Simulation summary

We ran r2SCAN+SOC on the (001) orthorhombic Ta6Cr5Mn surface [Immm] (film 6.5 angstroms in thickness) and found that its work function is 4.63 eV.